Calculated properties

PtHfSSe₃ (Cm, monoclinic) by LAK (remark: doubtful: it includes the strain energy of another functional's geometry) => ΔEf -0.9 eV atom⁻¹
Sn₂Zr₅C₃ (R3̄m, rhombohedral), on the lattice of Zr5Zn2C3 by HSE06 => theoretical VBM–CBM gap 0.0 eV
ordered InP₀.₅As₀.₅ (P3̄m1, trigonal), P-3m1 order with 12% unlike pairs by PET-MAD-S 1.6 (machine-learned potential) => atomic volume 22 Å³/atom
Sn₂NbTa₃O₁₂ (P1, triclinic) by HSE06 => ΔEf -2.5 eV atom⁻¹